Calculated properties

## In3GaP4 in Amm2
PBEsol results
cell parameter a: 4.078 Å
cell parameter along the b axis: 8.162 Å
lattice parameter c: 11.55 Å
crystal density: 4.650 g/cm^3
avg. NN distance rNN: 2.453 Å
min. P–1NN distance: 2.389 Å

## Pb4SSe2Te in Pmm2, -3% biaxial strain in the (001) plane
rev-vdW-DF2 results
energy difference ΔE with respect to the unstrained lattice: 20.60 meV per atom
⟨σ∥⟩ (tension positive): -3.650 GPa